At the r2SCAN+rVV10 level, the reaction O-H* + Ru(EtCp)2 → O-Ru(EtCp)* + EtCpH (Ru(EtCp)2 = bis(ethylcyclopentadienyl)ruthenium) at a full inhibitor layer of 2,2,6,6-tetramethyl-3,5-heptanedione (enol) (bound by Hthd + OH* → C11H19O2* + H2O; 1.4 per nm²), less one molecule per cell, on amorphous SiO2 surface bearing 4.1 OH groups per nm² (supercell area of 1.45 nm²) (remark: one patch of a glass that a learned potential made; the slab has a lower form) shows a length of the reacting H–C bond in the transition-state structure of 1.39 angstrom, a length of the reacting Ru–O bond in the transition-state structure of 2.22 angstrom, a length of the reacting O–H bond in the transition-state structure of 1.21 angstrom, a reacting ruthenium–carbon distance at the transition state, shortest of 5 of 2.18 angstrom and a largest of 5 reacting Ru–C interatomic distances at the saddle point of 3.03 angstrom.
At the r2SCAN+rVV10 level, the reaction O-H* + Ru(EtCp)2 → O-Ru(EtCp)* + EtCpH (Ru(EtCp)2 = bis(ethylcyclopentadienyl)ruthenium) at a full inhibitor layer of (dimethylamino)trimethylsilane (bound by SiMe3(NMe2) + H* → SiC3H9* + C2H7N; 2.7 per nm²) on model native oxide of W: a-WO3, 4.1 OH nm⁻² (supercell area of 1.46 nm²) (remark: an unconfirmed saddle; one patch of a glass that a learned potential made) shows a length of the reacting H–C bond in the transition-state structure of 1.09 angstrom, a length of the reacting Ru–O bond in the transition-state structure of 2.27 angstrom, a length of the reacting O–H bond in the transition-state structure of 2.49 angstrom, a reacting ruthenium–carbon distance at the transition state, shortest of 5 of 2.17 angstrom and a largest of 5 reacting Ru–C interatomic distances at the saddle point of 2.90 angstrom.
According to r2SCAN+rVV10, the reaction O-H* + Ru(EtCp)2 → O-Ru(EtCp)* + EtCpH (Ru(EtCp)2 = bis(ethylcyclopentadienyl)ruthenium) at a full inhibitor layer of butanethiol (bound by BuSH + OH* → C4H9S* + H2O; 3.3 per nm²), less one molecule per cell, on amorphous HfO2 surface bearing 6.7 OH groups per nm² (supercell area of 1.19 nm²) (remark: one patch of a glass that a learned potential made) has a length of the reacting H–C bond in the transition-state structure of 1.35 angstrom, a length of the reacting Ru–O bond in the transition-state structure of 2.14 angstrom, a length of the reacting O–H bond in the transition-state structure of 1.26 angstrom, a reacting ruthenium–carbon distance at the transition state, shortest of 5 of 2.25 angstrom and a largest of 5 reacting Ru–C interatomic distances at the saddle point of 2.99 angstrom.
At the r2SCAN+rVV10 level, the reaction N-H* + Ru(EtCp)(dmpd) → N-Ru(dmpd)* + EtCpH (Ru(EtCp)(dmpd) = (2,4-dimethylpentadienyl)(ethylcyclopentadienyl)ruthenium) at a full inhibitor layer of acetic acid (bound by AcOH + NH2* → C2H3O2* + NH3; 4.3 per nm²) on a-Si3N4 with 4.3 NH2/nm² and 4.3 NH/nm² (supercell area of 1.16 nm²) (remark: a spectator ligand has slipped on or left its metal; one patch of a glass that a learned potential made; the slab has a lower form) shows a length of the reacting H–C bond in the transition-state structure of 1.44 angstrom, a length of the reacting Ru–N bond in the transition-state structure of 2.14 angstrom, a length of the reacting N–H bond in the transition-state structure of 2.47 angstrom, a reacting ruthenium–carbon distance at the transition state, shortest of 5 of 2.15 angstrom and a largest of 5 reacting Ru–C interatomic distances at the saddle point of 2.21 angstrom.
According to r2SCAN+rVV10, the reaction O-H* + Ru(tmm)(CO)3 → O-Ru(CO)3(tmm·H)* (Ru(tmm)(CO)3 = tricarbonyl(trimethylenemethane)ruthenium) at a full inhibitor layer of aniline (bound by aniline + OH* → C6H6N* + H2O; 2.7 per nm²), less one molecule per cell, on amorphous TiO2 surface bearing 4.1 OH groups per nm² (supercell area of 1.46 nm²) (remark: an unconfirmed saddle; one patch of a glass that a learned potential made) has a length of the reacting H–C bond in the transition-state structure of 1.31 angstrom, a length of the reacting Ru–O bond in the transition-state structure of 3.27 angstrom, a length of the reacting O–H bond in the transition-state structure of 1.48 angstrom and a length of the reacting Ru–C bond in the transition-state structure of 2.36 angstrom.
According to r2SCAN+rVV10, the reaction O-H* + Ru(tmm)(CO)3 → O-Ru(CO)3(tmm·H)* (Ru(tmm)(CO)3 = tricarbonyl(trimethylenemethane)ruthenium) at a full inhibitor layer of bis(dimethylamino)dimethylsilane (bound by SiMe2(NMe2)2 + H* → SiC4H12N* + C2H7N; 1.4 per nm²), less one molecule per cell, on Cu2O(100) surface bearing 5.6 bridging OH groups per nm², representing the native oxide of copper (supercell area of 1.43 nm²) has a length of the reacting H–C bond in the transition-state structure of 1.41 angstrom, a length of the reacting Ru–O bond in the transition-state structure of 2.19 angstrom, a length of the reacting O–H bond in the transition-state structure of 1.20 angstrom and a length of the reacting Ru–C bond in the transition-state structure of 3.29 angstrom.
According to r2SCAN+rVV10, the reaction O-H* + Ru(EtCp)2 → O-Ru(EtCp)* + EtCpH (Ru(EtCp)2 = bis(ethylcyclopentadienyl)ruthenium) at a full inhibitor layer of (dimethylamino)trimethylsilane (bound by SiMe3(NMe2) + H* → SiC3H9* + C2H7N; 3.9 per nm²), less one molecule per cell, on amorphous Ta2O5 with 4.7 OH per nm² (1.27 nm² cell) (remark: one patch of a glass that a learned potential made; the slab has a lower form) has a length of the reacting H–C bond in the transition-state structure of 1.10 angstrom, a length of the reacting Ru–O bond in the transition-state structure of 2.84 angstrom, a length of the reacting O–H bond in the transition-state structure of 2.22 angstrom, a reacting ruthenium–carbon distance at the transition state, shortest of 5 of 2.16 angstrom and a largest of 5 reacting Ru–C interatomic distances at the saddle point of 2.53 angstrom.
According to r2SCAN+rVV10, the reaction O-H* + Mo(PhEt)2 → O-Mo(PhEt)(PhEt·H)* (Mo(PhEt)2 = bis(ethylbenzene)molybdenum) at a full inhibitor layer of (dimethylamino)trimethylsilane (bound by SiMe3(NMe2) + H* → SiC3H9* + C2H7N; 2.7 per nm²), less one molecule per cell, on amorphous Al2O3 surface bearing 7.2 OH groups per nm² (supercell area of 1.11 nm²) (remark: one patch of a glass that a learned potential made; the slab has a lower form) has a length of the reacting H–C bond in the transition-state structure of 1.33 angstrom, a length of the reacting Mo–O bond in the transition-state structure of 2.09 angstrom, a length of the reacting O–H bond in the transition-state structure of 1.28 angstrom and a length of the reacting Mo–C bond in the transition-state structure of 3.06 angstrom.
According to r2SCAN+rVV10, the reaction O-H* + Ru(tmm)(CO)3 → O-Ru(CO)3(tmm·H)* (Ru(tmm)(CO)3 = tricarbonyl(trimethylenemethane)ruthenium) at a full inhibitor layer of 3-hexyne (bound by hexyne + H* → C6H11*; 3.0 per nm²), less one molecule per cell, on hydroxylated monoclinic ZrO2(-111) facet bearing 4.5 bridging OH groups per square nanometer (supercell area of 1.33 nm²) (remark: the reference layer relaxed to a lower form) has a length of the reacting H–C bond in the transition-state structure of 1.20 angstrom, a length of the reacting Ru–O bond in the transition-state structure of 2.99 angstrom, a length of the reacting O–H bond in the transition-state structure of 1.55 angstrom and a length of the reacting Ru–C bond in the transition-state structure of 2.62 angstrom.
At the r2SCAN+rVV10 level, the reaction O-H* + Ru(EtCp)2 → O-Ru(EtCp)* + EtCpH (Ru(EtCp)2 = bis(ethylcyclopentadienyl)ruthenium) at a full inhibitor layer of (dimethylamino)trimethylsilane (bound by SiMe3(NMe2) + H* → SiC3H9* + C2H7N; 3.4 per nm²), less one molecule per cell, on Si(100)(2×1) saturated with one OH/H pair per dimer (all OH on one side of the row) (supercell area of 1.18 nm²) (remark: a spectator ligand has slipped on or left its metal; an unconfirmed saddle) shows a length of the reacting H–C bond in the transition-state structure of 2.19 angstrom, a length of the reacting Ru–O bond in the transition-state structure of 2.18 angstrom, a length of the reacting O–H bond in the transition-state structure of 1.46 angstrom, a reacting ruthenium–carbon distance at the transition state, shortest of 5 of 2.12 angstrom and a largest of 5 reacting Ru–C interatomic distances at the saddle point of 2.19 angstrom.